Relaxed structures from a DFT study of a free-standing (110) film of 6 cation layers cut from tetragonal (P42/nmc) Hf0.5Zr0.5O2; indexed on a 3.6 × 3.6 × 5.2 Å cell, Hf and Zr in alternate planes, with 1 × (O added as a peroxide) on each face per 26 Å² cell

They can include metastable forms, forms that only their symmetry keeps from distorting, and reference structures, such as a clean host or a free molecule. Many lattices were held, and may come from another functional. Learned potentials proposed many of the starting structures, and made any amorphous part.

A film (6 Hf, 26 O and 6 Zr atoms), relaxed in r2SCAN+rVV10:
38
Lattice="5.0625 0 0 0 5.1806 0 0 0 29.4" pbc="T T F"
O 3.445 2.232 6.991
O 4.519 3.28 6.987
O 1.399 0.359 7.344
Zr 2.684 4.091 7.899
Hf 0.108 1.631 8.25
O 3.916 0.137 8.807
O 1.309 3.195 9.158
O 3.809 2.835 9.619
O 0.998 0.823 10.02
Zr 4.861 4.378 10.54
Hf 2.33 2.076 10.895
O 3.541 0.482 11.384
O 1.262 3.637 11.865
O 3.809 3.236 12.225
O 1.491 1.238 12.682
Zr 2.731 4.819 13.169
Hf 0.206 2.524 13.568
O 4.047 0.924 14.02
O 1.277 4.082 14.533
O 3.789 3.671 14.866
O 1.038 1.676 15.337
Zr 4.856 0.085 15.819
Hf 2.321 2.971 16.214
O 3.549 1.37 16.683
O 1.238 4.514 17.17
O 3.783 4.116 17.534
O 1.481 2.111 17.967
Zr 2.723 0.537 18.493
Hf 0.195 3.401 18.841
O 4.063 1.792 19.364
O 1.273 4.896 19.777
O 3.783 4.568 20.231
O 1.157 2.445 20.546
Zr 4.944 0.99 21.177
Hf 2.366 3.711 21.43
O 3.653 2.277 22.039
O 1.678 0.349 22.385
O 0.6 4.483 22.413
